Simulation summary

HSE06 run on bixbyite In2O3 in Ia-3, Y on In's site, charge +1, spin 1/2, on the In site with 6 O at a mean 2.19 Å, about C2 symmetry, nucleus: In with 6 O at 2.15 to 2.18 Å, 2.15 Å from the atom with the most spin (remark: the isotropic part lacks core polarization) finished: smallest-magnitude principal value of the ¹¹⁵In hyperfine tensor = -242 MHz, intermediate-magnitude principal value of the ¹¹⁵In hyperfine tensor = -249 MHz, A(¹¹⁵In) principal value (largest in magnitude) = -268 MHz
HSE06 run on InGaZnO4 in P2/m, vacancy-Sn pair (V_In–Sn_In), Ga and Zn ordered in rows, charge -1, spin 1/2, on the In site with 6 O at a mean 2.19 Å and the In site with 6 O at a mean 2.19 Å, about C1 symmetry, nucleus: In with 6 O at 2.09 to 2.27 Å, 2.23 Å from the atom with the most spin (remark: the isotropic part lacks core polarization) finished: smallest-magnitude principal value of the ¹¹⁵In hyperfine tensor = -73.0 MHz, intermediate-magnitude principal value of the ¹¹⁵In hyperfine tensor = -74.0 MHz, A(¹¹⁵In) principal value (largest in magnitude) = -79.9 MHz